Computed values

| Formula | Symmetry | Case | Theory | Remark | Result |
|---|---|---|---|---|---|
| ordered Hf0.5Zr0.5O2 | Cmmm, orthorhombic | La replacing Hf (LaHf) | HSE06 | less sure for a partly filled d or f shell; a lower state may be missing; a charge may not be stable; the carriers may be the host's own; the host's gap may be too narrow; not checked against measurements | transition level above valence band (+1/0) 0.39 eV; transition level below conduction band (+1/0) 4.92 eV |
| elemental rhodium (Rh) | Fm-3m, cubic | P replacing Rh at the peak of the γ-surface path for a 1/6[11-2] displacement on (111) | r2SCAN | not checked against measurements | segregation energy (on the site nearest the fault plane, negative if bound) -0.290 eV; change in the fault energy per 1% of sites (estimated for a dilute random solution) -21.4 mJ/m² |
| gas-phase dissociative ionization e⁻ + HfF(NMe2)3 → Hf(NMe2)3 + F⁺ + 2 e⁻ | - | - | B2GP-PLYP-D3(BJ)//ωB97X-D3(BJ) | not checked against measurements | thermochemical threshold energy at 0 K 24.47 eV |
| F + Sn system (two neutral atoms in free space) | - | lowest-lying state found, classical elastic scattering, repulsive part of the interaction, vs. relative kinetic energy | scalar-relativistic MP2 | not checked against measurements | momentum-transfer cross section (at 100 eV) 3.23 Å²; momentum-transfer cross section (at 300 eV) 1.92 Å²; momentum-transfer cross section (at 1000 eV) 0.948 Å²; momentum-transfer cross section (at 3000 eV) 0.440 Å² |
| 4H-carborundum | - | complex formed by O in an interstitial position and a C-on-Si antisite defect (O_i–C_Si), 4H, q = 0, C1 defect symmetry | r2SCAN | - | bond length O-C (at the defect) 1.413 Å; bond length C-C (the shortest at the defect) 1.557 Å; net spin moment 0 μB |
| clean (001)-oriented monoclinic HfO2 surface | - | Mo atom (bonded to 2 O and 2 Cl, and to 2 O of the surface) of intact adsorbed MoO2Cl2, surface coverage 0.95 nm⁻² | r²SCAN+rVV10 | the surface is metastable, as it has a lower form; partly dissociated, with a bond stretched by over 18%; at best metastable, as a reacted form is lower; a bond of the surface opens | shortest bond length Mo-O 1.67 Å; longest bond length Mo-O 1.82 Å; shortest bond length Mo-Cl 2.28 Å; longest bond length Mo-Cl 2.67 Å; shortest bond length Mo-O (to the surface) 1.92 Å; longest bond length Mo-O (to the surface) 2.19 Å |
| [Ru(C2H2N3)(H2O)5]⁺(aq) | - | octahedral, singlet, ligand bound by 1 ring N; ligand, in any protonation state: 1,2,4-triazole | B3LYP-D4/C-PCM with no outer waters | - | O-H bond length of the most positive H 0.972 Å; zero-point energy 461.6 kJ/mol; coordination number of Ru 6 |
| breakdown of CH3CH already adsorbed on copper (111) into CH3* and CH* | - | - | rev-vdW-DF2 | not checked against measurements | reaction energy (each species adsorbed separately) 0.79 eV |
| gaseous PtH⁺ | - | singlet, cation of: platinum monohydride | ωB97X-D3(BJ) | the ion may have a lower form | zero-point energy 0.155 eV; harmonic wavenumber 2493 cm-1 |
| amorphous Al2O3 with 7.2 OH/nm² | - | reaction Mo(cht)(CO)3 → Mo(cht)(CO)2* + CO (Mo(cht)(CO)3 = tricarbonyl(cycloheptatriene)molybdenum) at a full inhibitor layer of (dimethylamino)trimethylsilane (bound by SiMe3(NMe2) + H* → SiC3H9* + C2H7N; 2.7 per nm²), less one molecule per cell,, cell footprint 1.11 nm², gas pressure set to 10 Pa | transition-state theory on r²SCAN+rVV10 | not checked against measurements; an unconfirmed saddle; one patch of a glass that a learned potential made; the slab has a lower form; with estimated vibrations | log10 of the net rate per site in s⁻¹, ignoring competing reactions (150 °C) -10.4; log10 of the net rate per site in s⁻¹, ignoring competing reactions (250 °C) -8.9; log10 of the net rate per site in s⁻¹, ignoring competing reactions (350 °C) -8.0 |
| aluminium nitride (AlN) | - | complex formed by H in an interstitial position and B replacing Al (H_i–B_Al), charge +1, Cs symmetry, local vibrational mode: the highest of 3, mainly a stretch of N-H | r2SCAN | - | harmonic wavenumber 3528 cm-1; harmonic wavenumber (D in place of the defect's H) 2568 cm-1; harmonic wavenumber (¹⁵N in place of ¹⁴N at an N 1.01 Å from the defect's H) 3521 cm-1 |
| Pt(111) with 3.7 O per nm² on its terrace | - | etch step *PtO + *O → PtO2(g) (the Pt is an adatom, and takes O from the terrace), 1.07 nm² cell | RPBE//r²SCAN+rVV10 | not checked against measurements; a structure isn't fully relaxed | reaction energy (to the adsorbed product in its lowest form found) -1.06 eV |
| one Mo adatom on freestanding perfect 1H-MoS2 monolayer with the in-plane lattice expanded by 4% biaxially | - | - | r²SCAN+rVV10 | this method missed its lab check | binding energy (at its deepest site, against the free atom, positive if bound) 3.20 eV; energy relative to bulk Mo (at its deepest site) 2.79 eV |
| otherwise H-covered Ge(001)-2×1, with its top layer of Si | - | band of the bend of SiH bonded to two Ge (the higher in wavenumber of 2 such; one mode per cell) at the reacting site after the step Cl* + H* → HCl(g) (with both atoms from the first of two neighbouring top atoms that aren't dimerised (SiH-Cl and SiH-H); each site atom also has an outer H), 2.6 nm² supercell | rev-vdW-DF2 | not checked against measurements; the product may have lower forms | infrared intensity (per cell, field normal to the surface) 0.0 km/mol |
| SiH2I2 on Si-terminated HfSi(210) (b < c < a setting) | - | - | rev-vdW-DF2 | some starts fell apart, so it may be short-lived | shortest bond from adsorbate Si to surface Hf 2.66 Å; shortest bond from adsorbate Si to surface Si 2.77 Å; shortest bond from adsorbate H to surface Hf 1.98 Å; shortest bond from adsorbate I to surface Hf 3.02 Å; longest I-Si bond length within the adsorbate 2.73 Å; longest Si-H bond length within the adsorbate 1.65 Å |
| Ga dangling bond with two As and one O back-bond near the Al2O3/Ga-terminated GaAs(001) interface | - | 0.8 Å into the GaAs from interface 1, the upper cation-terminated (001) face of GaAs against Al2O3, total charge 0, reaction: Ga-H + HF → Ga-F + H2 | r²SCAN + transition-state theory with a kT/h prefactor | one path at one site in one model; the products have a lower arrangement; not checked against measurements | log10 of the zero-point-corrected reverse rate per second (at 125 °C) -5.5; log10 of the zero-point-corrected reverse rate per second (at 400 °C) 2.3 |
| elementary step C2H5* + O* → C2H4* + OH* on Ru(10-15) | - | - | optB88-vdW//rev-vdW-DF2 | not checked against measurements | reaction energy (each species adsorbed separately) -0.16 eV |
| amorphous InGaZnO4 generated with a cooling rate of 270 K/ps | - | In atom (with a share of the trapped electrons; neighbours O at 2.07, 2.17 and 2.43 Å; nearest metal Zn at 2.87 Å; 2.94 Å from the defect) at an O vacancy holding one H (charge -1; as H on metal; the missing O was bonded to 1 In, 1 Ga and 2 Zn; nearest metals Ga at 1.9 Å, Zn at 2.4 Å, Zn at 2.5 Å, In at 2.9 Å and Ga at 3.4 Å) | r2SCAN | not checked against measurements; a learned potential made the glass; it may ionize in a larger cell; metals trap two of the electrons, and in HSE06 such forms are almost never as stable as charge +1; without the cell's charged background, about 0.2 eV higher per unit of positive charge; with the core hole its sign may differ | initial-state In 1s binding-energy shift (relative to its element's mean in the defect-free film) 0.01 eV; initial-state In 1s binding-energy shift (relative to the same atom without the defect) 0.00 eV |
| Si(100)-(2×1), with one H on each dimer atom | - | etch step (*Si)2(*SiH)SiH + MeOH(g) → (*Si)2(*SiH)Si(OCH3) + H2(g) (MeOH replacing H), 1.18 nm² cell | ωB97M-V//r²SCAN+rVV10 with a CCSD(T) cluster correction | r2SCAN+rVV10 missed its lab check on barriers | activation barrier (from the adsorbed state) 1.72 eV; transition-state energy (relative to the separated reactants) 1.40 eV; reverse barrier (from the adsorbed products) 2.20 eV; overall barrier (largest rise from any state to a later one, desorption included) 1.72 eV |
| the first transition state in the aqueous cleavage of the Zn-O bond of Zn(OH)(H2O)2-OZn(OH)(H2O)2 (a cluster model of an oxide of In, Ga, Zn or Sn, such as IGZO or ITO) by H3PO4 | - | 3 further explicit waters, etchant at 1 mol/L, a path on which the metal first binds the new group; at this point: Zn-O forms | B3LYP-D4/C-PCM | - | Zn-O distance (bond to the leaving group) 1.947 Å; magnitude of the imaginary frequency 65 cm-1; Zn-O distance (forming bond) 2.989 Å; angle between the forming bond and the bond to the leaving group 85 degrees |
| Y11Ni4In9 | Cmmm, orthorhombic | r²SCAN geometry, c < a < b setting | HSE06 | - | mean Fermi velocity 4.58 ×10⁵ m/s |
| amorphous-state AlF3 | - | reaction Al* + 3 F* + 3 Zn(C2H5)2(g) → Al vacancy + Al(C2H5)3(g) + 3 ZnF(C2H5)(g) at a top Al atom (originally bonded to 5 F), surface unit cell of 1.39 nm² | HSE06-D3(BJ)//r²SCAN+rVV10 | r2SCAN+rVV10 missed its lab check on which materials etch; one site of one small amorphous model | overall reaction energy per atom removed 6.15 eV |
| amorphous In-Ga-Zn-O (In:Ga:Zn = 1:3:2) | - | O atom (neighbours Ga at 1.87 Å (which has 4 O), Zn at 1.99 Å (5 O), In at 2.13 Å (4 O); 5.29 Å from the defect) at an O vacancy (charge +1; the missing O was bonded to 2 Ga and 1 Zn; nearest metals Zn at 2.0 Å, Ga at 2.3 Å, Ga at 2.4 Å, Ga at 3.0 Å and In at 3.4 Å) | LAK on r²SCAN geometries | a learned potential made the glass; this form is never the stable one in HSE06 | net s spin on the atom (in its PAW sphere) 0.011 electrons; net p spin on the atom (in its PAW sphere) 0.096 electrons |
| gaseous HfCp2 | - | name: bis(cyclopentadienyl)hafnium | ωB97X-D3(BJ) | a ground state's spin is unsure | Hirshfeld charge on the Hf atom 0.25 e; Hirshfeld charge on each cyclopentadienyl ligand -0.13 e; Hirshfeld spin population on the Hf atom 1.51; Hirshfeld spin population on each cyclopentadienyl ligand 0.24 |
| amorphous HfO2 on single-layer WSe2 | - | model's 7 O atoms bonded to two Hf and one H in the amorphous HfO2 in a stack | PBEsol on HSE06+D3(BJ) geometries | atoms' shifts narrowly missed their lab check; one small model of the interface | mean initial-state O 1s binding-energy shift (relative to the mean line inside the amorphous HfO2) 0.51 eV; lowest initial-state O 1s binding-energy shift (relative to the mean line inside the amorphous HfO2) 0.10 eV; highest initial-state O 1s binding-energy shift (relative to the mean line inside the amorphous HfO2) 0.79 eV |
| rupture of the Si–N bond of Si(NHSiH3)2(OH)-NHSiH3 (a molecular model of silicon nitride) by the HF2⁻ anion together with the NH4⁺ cation in water | - | 1 M pre-complexed etchant, +3 explicit H2O, associative route | ωB97M-V/SMD//B3LYP-D4 | this method missed its lab check | Gibbs energy of the reactant complex relative to the separated reactants (25 °C) 38.1 kJ/mol; Gibbs energy of the first transition state relative to the separated reactants (Si-F forms, 25 °C) 57.2 kJ/mol; Gibbs energy of the intermediate relative to the separated reactants (adduct, 25 °C) -0.4 kJ/mol; Gibbs energy of the second transition state relative to the separated reactants (Si-N breaks, 25 °C) 7.9 kJ/mol; Gibbs energy of the product complex relative to the separated reactants (25 °C) -33.8 kJ/mol |
| gaseous AsO2(OH) | - | name: hydroxodioxoarsenic | binary-encounter-Bethe (BEB) theory on Hartree-Fock orbitals with an ωB97M-V threshold | not checked against measurements | total electron-impact ionization cross section at 200 eV 5.91 Å²; total electron-impact ionization cross section at 500 eV 3.70 Å²; total electron-impact ionization cross section at 1000 eV 2.30 Å² |
| amorphous In-Ga-Zn-O (In:Ga:Zn = 10:1:1) | - | O atom (bonded to 3 In and 1 Ga; 3.84 Å from the defect) at interstitial H (charge -1; as a hydroxyl; nearest metals In at 2.6 Å, In at 2.6 Å, In at 2.6 Å, In at 2.7 Å and In at 3.4 Å) | r2SCAN | not checked against measurements; a learned potential made the glass; it may ionize in a larger cell; metals trap two of the electrons, and in HSE06 such forms are almost never as stable as charge +1; without the cell's charged background, about 0.2 eV higher per unit of positive charge; with the core hole its sign may differ | initial-state O 1s binding-energy shift (relative to its element's mean in the defect-free film) 0.61 eV; initial-state O 1s binding-energy shift (relative to the same atom without the defect) -0.07 eV |
| amorphous In-Ga-Zn-O (In:Ga:Zn = 1:2:1) | - | O atom (bonded to 2 Ga and 1 Zn at 1.87 to 1.91 Å), quenched sample no. 2, free of defects | LAK on r²SCAN geometries | such values missed their lab check; a learned potential made the glass | quadrupole coupling C_Q of ¹⁷O 4.90 MHz |
| interstitial C atom close to the interface between SiO2 and 4H-SiC(1-100) | - | 0.1 Å into the amorphous SiO2 from interface 1, bonded to 1 C + 1 O + 1 Si at charge +2, bonded to 1 C + 3 Si at charge -2 | HISS | one site in one model; includes a wider rearrangement of the stack; the same calculation in HSE06 missed its lab check | transition level above valence band of 4H-SiC (+2/0) 1.21 eV; transition level above valence band of 4H-SiC (0/-1) 3.19 eV |
| amorphous Ta2O5 with 4.7 OH/nm² | - | tetrakis(dimethylamido)molybdenum adsorbed, 1.27 nm² surface unit cell | optB88-vdW//r²SCAN+rVV10 | not checked against measurements; one patch of a glass that a learned potential made; the slab has a lower form | molecular adsorption energy (negative if bound) -1.78 eV |
| dication [Co(CH4N2O)(H2O)5]²⁺ in water | - | octahedral, quartet, ligand bound by 1 carbonyl O; ligand, in any protonation state: urea | ωB97M-V/SMD//B3LYP-D4 with 12 explicit outer waters | a structure keeps a stray imaginary mode | total intrinsic atomic orbital charge on the outer waters 0.51 e |